{"formula": "L10 NiCu", "sg": "P4/mmm", "xc": "PBEsol", "cell volume per atom [Å³ per atom]": 11}
{"formula": "m-hafnia(001) surface", "case": "7.8 Å thick", "xc": "r2SCAN", "remark": "doubtful: the cells may differ in a second way, such as a distortion that only some of them made, so their differences needn't come from the stated change", "ionization potential [eV]": 7.5}